Calculated properties

With DFT-r2SCAN, we obtain for a silver-for-zinc substitution (Ag_Zn) in wurtzite ZnO [No. 186] (in the q = -1 charge state) (remark: rough, as an atom is too loosely held to be harmonic) a spring constant for stretching between silver and the closest oxygen atom of 3.2 eV/Å² and a bond-stretching force constant between silver and each of its 2nd to 4th closest oxygen atoms of 3.3 eV/Å².